Mg_Ga near the a-Al2O3/a-InGaZnO4 interface, 2.3 Å into the amorphous InGaZnO4 from interface 1
functional: TASK
remark: one site in one model; one charge is only metastable; the glass itself may hold the carrier; the same calculation in HSE06 missed its lab check
transition level above valence band of amorphous InGaZnO4 (0/-1): -0.04 eV

aqueous [Si(C2H3O2)(OH)4]⁻, trigonal bipyramidal, singlet, ligand bound by 1 carboxyl O; ligand, in any protonation state: acetate
functional: ωB97M-V/SMD//B3LYP-D4 with no outer waters
Wiberg bond order from Si to the ligand's carboxyl O: 0.39
lowest Wiberg bond order from Si to hydroxide: 0.59
highest Wiberg bond order from Si to hydroxide: 0.72